Computed values

With r2SCAN+DMFT at 600 K with a fixed double counting, we obtain for α′-FeCo a relative DMFT spectral weight of the magnetic ions at the poorer gap edge (taken as 0 for no gap or a gap set by a wide band) of 0.00 % and an average long-lived magnetic moment of the Fe atoms from DMFT of 2.37 μB.
Calculations on Zn4O3S (space group I-42m) with r²SCAN yield a ρ_calc of 5.27 g/cc, an energy relative to competing phases of 67 meV/atom and a cohesive energy (E_coh) of 3.55 eV per atom.
With r²SCAN, we obtain for the (041) surface of BaIn6 (space group Cmmm) an E_surf of 0.38 J/m2.
Calculations on Mn2FeGe3 (space group Cmmm) with r²SCAN yield a shear modulus G of 83 GPa and an E-modulus of 205 GPa.
Calculations on MgNi4O8 (space group R-3m) with r2SCAN+DMFT at 600 K yield a DMFT fractional weight of one magnetic ion species in the states at the poorer gap edge of 0.00 %.
Calculations on wurtzite-derived Zn2PN3 with AFQMC on cohesion (with the RPA's size correction) yield an AFQMC cohesive energy of 4.02 eV per atom and a correlation share of E_coh of 51 %.
With r²SCAN, we obtain for germanium(II) selenide (GeSe) (space group R-3m) a heat of formation of -0.23 eV per atom. Measurements on GeSe (Pnma) find a formation enthalpy of -50.3 kJ/mol (298.15 K).
With r²SCAN, we obtain for the (2 1 0) K6SrBr8 surface (space group Fm-3m) an E_surf of 0.22 J/m2.